DFT results

InSb (F-43m) at a substitutional Si doping level of 9.0×10²⁰ cm⁻³ (Sb-site dopant fraction x = 6.25%) (periodic doping, neutral charge state, lattice vectors held at pristine r2SCAN+rVV10 values, SOC off) was studied in TASK on r²SCAN geometries (remark: not checked against measurements), where its ε_v − ε_F equals 0.318 eV and its Fermi level position below the conduction band minimum equals 0.740 eV.

B_Si substitutional defect in the Si core of a pure-edge Lomer dislocation in SiC (silicon carbide) (space group F-43m, No. 216) (Burgers vector 1/2⟨110⟩, line along ⟨110⟩, glide plane (001), core structure: 5/7 ring, one defect per 12.3 Å of line) was studied in HSE06 on r²SCAN geometries (remark: the same calculation in r2SCAN missed its lab check in Si; the crystal between the cell's cores is strongly sheared), where its defect–dislocation binding energy at E_F = E_V + 0.34 eV, positive for attraction equals 2.80 eV and its defect–dislocation binding energy at E_F = E_V + 2.18 eV, positive for attraction equals 1.11 eV.

Within r²SCAN, monoclinic (P21/c) Hf0.5Zr0.5O2 with Al on 3.12% of the cation sites and P on 3.12% of the cation sites (stress-free, one quasi-random Hf15Zr15AlPO64 cell) (remark: not checked against measurements) is found to have a short lattice constant of the pseudocubic cell of 5.126 Å, a second-longest pseudocubic lattice parameter of 5.156 Å and a long-axis lattice parameter of the pseudocubic cell of 5.359 Å.

An O atom (bonded to 2 Ga and 1 Zn; 2.89 Å from the defect) at an O vacancy (charge 0; the missing O was bonded to 2 Ga and 1 Zn; nearest metals Ga at 1.5 Å, Ga at 1.7 Å, Ga at 3.5 Å, Ga at 3.6 Å and Zn at 3.6 Å) in a-Ga-Zn-O (cation ratio Ga:Zn = 1:1) was studied in HSE06 on r²SCAN geometries (remark: such values missed their lab check; a learned potential made the glass; includes a lasting rearrangement of the glass), where its ¹⁷O quadrupole coupling constant (C_Q) equals 4.78 MHz.